| compound | case | functional | remark | In 1s XPS binding energy shift (initial-state approximation) referenced to the mean of all In sites in the defect-free film [eV] | initial-state In 1s core-level binding energy shift relative to the same atom in the defect-free structure [eV] |
|---|---|---|---|---|---|
| low-density a-InGaZnO4 (ρ = 5.24 g/cm³) | In atom (bonded to 5 O; 3.00 Å from the defect) at an O vacancy holding one H (charge -1; as H on metal; the missing O was bonded to 2 Ga and 1 Zn; nearest metals Zn at 1.5 Å, Ga at 1.7 Å, Ga at 2.1 Å, In at 3.3 Å and In at 3.8 Å) | r²SCAN | not checked against measurements; a learned potential made the glass; metals trap two of the electrons, and in HSE06 such forms are almost never as stable as charge +1; without the cell's charged background, about 0.2 eV higher per unit of positive charge; with the core hole its sign may differ | 0.21 | -0.12 |